Calculated properties

extra W atom in amorphous SiOₓ with x = 1.5, charge +2, Fermi level at the gap centre, ⟨lowest-energy site⟩ averaged over the simulation cells
functional: r2SCAN
remark: not checked against measurements; the glass is a bond-switching model; the glass settled further in some cells
solution energy referenced to bulk W: 6.93 eV
solution energy relative to a free W atom: -1.00 eV

α-cristobalite SiO₂(101) slab bearing 4.9 single silanols (≡Si-OH) per square nanometer of surface, band of the O-H stretch of hydrogen-bonded OH bonded to Si (one mode per cell) at the reacting site before the step B-O-H* + Hf(NMe2)4 → B-O-Hf(NMe2)3* + HNMe2 (earlier: BCl3 binds at O-H and loses Cl as HCl, then H2O replaces the grafted group's Cl with OH, releasing HCl (twice)), 1.6 nm² supercell
functional: r2SCAN+rVV10
mean internuclear distance r of the bonds taking part in the stretch: 0.970 Å
Cartesian IFC between the bonded atoms in the bond direction: 44.6 eV/Å²
length of the H···O hydrogen bond: 1.81 Å

HBr on (110)-oriented tetragonal MoSi₂ with a mixed Mo/Si terminating layer
functional: rev-vdW-DF2
shortest adsorbate-to-substrate Br–Mo bond distance: 2.76 Å
Br-H bond length of the adsorbed species: 1.46 Å

homogeneous gas-phase protolytic reaction between SiBrI₃ and HI producing SiI₄ and HBr
functional: transition-state theory with Eckart tunneling on PW6B95-D3(BJ)//ωB97X-D3(BJ)
remark: the same calculation in ωB97M-V missed its lab check on rates
common logarithm of the high-pressure limiting rate coefficient in cm³ molecule⁻¹ s⁻¹ at 100 °C: -36.0
common logarithm of the high-pressure limiting rate coefficient in cm³ molecule⁻¹ s⁻¹ at 200 °C: -31.2
common logarithm of the high-pressure limiting rate coefficient in cm³ molecule⁻¹ s⁻¹ at 300 °C: -28.0
common logarithm of the high-pressure limiting rate coefficient in cm³ molecule⁻¹ s⁻¹ at 400 °C: -25.8

clean α-Al₂O₃(0001) surface, surface Al atom (bonded to 3 O, and to O of the adsorbate; 0.3 Å above the adsorbate-free surface's top heavy atom; one of 3 alike) beside intact adsorbed Ti(OMe)4, at a coverage of 0.73/nm²
functional: PBEsol ΔSCF on r2SCAN+rVV10 geometries
remark: its lab check passed, but had no case like this
Al 2p3/2 binding energy shift relative to the substrate peak: -0.04 eV

rhodium aluminide (space group Pm-3m, #221), In diffusing by the vacancy mechanism, on the Al sublattice, in a pair with one Al vacancy
functional: RPBE on r2SCAN geometries
remark: not checked against measurements
solute–vacancy binding energy (positive = attractive): 0.18 eV

h-boron nitride, Si on the B site next to H at an interstitial site (Si(B)–Hᵢ), at the measured lattice, charge +1, spin 1/2, about Cs symmetry, nucleus: N with 3 B at 1.45 to 1.46 Å, 2.84 Å from the atom with the most spin
functional: HSE06
remark: this charge is never the stable one
¹⁴N Fermi contact hyperfine constant: 17.7 MHz
¹⁴N dipolar HFCC A_dip (A∥ = A_iso + 2A_dip): 5.08 MHz
e²Qq/h (¹⁴N): 0.18 MHz
EFG asymmetry parameter η: 0.15
local spin population from Voronoi analysis: 0.100 electrons
PAW-sphere s spin population of the atom: 0.007 electrons

amorphous InGaO_x (In/Ga = 3/1), In atom (bonded to 6 O at 2.12 to 2.36 Å), pristine, quenched model 5
functional: r2SCAN with semicore states
remark: such values missed their lab check, which had only other elements; a learned potential made the glass
¹¹⁵In NQCC (C_Q): -169 MHz

reaction SiH3CH3* → CH3* + SiH3* on Si-terminated PtSi(011) (axes b < a < c) precovered with 5.1 F per nm², 1.58 nm² surface supercell
functional: harmonic transition-state theory on r2SCAN+rVV10//rev-vdW-DF2
remark: the same calculation in rev-vdW-DF2 missed its lab check on clean surfaces' barriers; the surface itself rearranges; the layer rearranges into a higher form than its reference, and a lower one may exist
log10 of the reverse reaction rate per site in s⁻¹ at unit coverages and 300 °C: -6.6

gaseous Cu(acac)(PF3), name: (acetylacetonato)(trifluorophosphine)copper
functional: binary-encounter-Bethe (BEB) theory on G0W0 levels//ωB97X-D3(BJ)
remark: not checked against measurements
⟨σ_ion v⟩ for Maxwellian electrons at kT_e = 2 eV: 6e-16 m³/s
⟨σ_ion v⟩ for Maxwellian electrons at kT_e = 3 eV: 4.3e-15 m³/s
⟨σ_ion v⟩ for Maxwellian electrons at kT_e = 5 eV: 2.7e-14 m³/s
⟨σ_ion v⟩ for Maxwellian electrons at kT_e = 10 eV: 1.5e-13 m³/s

BP (F-43m) with Ge on 1.56% of the P sites (6.7×10²⁰ cm⁻³), periodic array of neutral dopants, at the undoped r2SCAN lattice, no spin-orbit coupling
functional: TASK on r2SCAN geometries
remark: the same calculation in HSE06 missed its lab check
calculated ΔEg (undoped host, same hole density, jellium background): 0.010 eV
conductivity effective mass of the undoped host with an equal hole concentration in jellium: 0.354 m0
unscreened ħω_p (undoped host, same hole concentration in jellium): 1.62 eV

non-crystalline In–Ga–Zn oxide with [In]:[Ga]:[Zn] = 1:4:1, O atom (neighbours Ga at 1.83 Å (which has 4 O), Ga at 1.92 Å (5 O), In at 2.12 Å (6 O); 3.65 Å from the defect) at an O vacancy (charge 0; the missing O was bonded to 1 In and 2 Ga; nearest metals In at 1.2 Å, Ga at 1.6 Å, Ga at 3.2 Å, Ga at 3.3 Å and Ga at 3.4 Å), spectrum broadened by 1 eV, photon energies calibrated using the experimental ZnO peak
functional: r2SCAN with a full core hole
remark: such values missed their lab check; a learned potential made the glass; includes a lasting rearrangement of the glass
photon energy at which the O K-edge absorption cross section first reaches 0.25 Mb: 531.93 eV
E_centroid (O K-edge XAS, 528–548 eV): 539.01 eV
position of the 1st of 2 absorption peaks at the O K edge: 533.9 eV
energy of the 2nd of 2 maxima in the oxygen K-edge X-ray absorption spectrum: 540.9 eV

hafnia (space group Pca2₁, #29), Mg on the Hf site next to Si on the Hf site (Mg(Hf)–Si(Hf)), charge -1, spin 1/2, about C1 symmetry, nucleus: Si with 6 O at 1.75 to 1.89 Å, part of the defect, 1.75 Å from the atom with the most spin
functional: DD-PBE0 on HSE06 geometries
remark: this charge is never the stable one; the electron may be partly the host's own; the isotropic part lacks core polarization
isotropic HFCC of ²⁹Si: 33.4 MHz
A_dip(²⁹Si) (A∥ = A_iso + 2A_dip): -0.82 MHz

reaction Ru(acac)2(CO)2(g) + 6 AlH3(N(CH3)3)(g) → RuAl6(s) + 2 CH3CCC(CH3)O(g) + 6 N(CH3)3(g) + 2 CO(g) + 8 H2(g) + 2 H2O(g), acac: acetylacetonate
functional: rev-vdW-DF2
remark: this method missed its lab check, putting depositions too far uphill
electronic energy of reaction: 3.92 eV
thermodynamic driving force as ΔG of reaction at 200 °C, each gas at 1 bar: -5.22 eV
thermodynamic driving force as ΔG of reaction at 300 °C, each gas at 1 bar: -7.01 eV
thermodynamic driving force as ΔG of reaction at 400 °C, each gas at 1 bar: -8.80 eV

gas-phase protonolysis TS for W(OH)Br₄ + H₂O → W(OH)₂Br₃ + HBr, along the doublet reaction coordinate
functional: ωB97X-D3(BJ)
absolute frequency of the imaginary mode: 637 cm-1
q_Hirshfeld (first reactant fragment): -0.03 e
spin density summed over the first reactant's atoms: 0.99

cubic Sc2O3 (space group Ia-3), W migration by the interstitial mechanism, path: the lowest for long-range travel, charge +2
functional: PBEsol
remark: not checked against measurements
Em: 2.82 eV
migration volume (positive if pressure raises the barrier): -2.7 Å³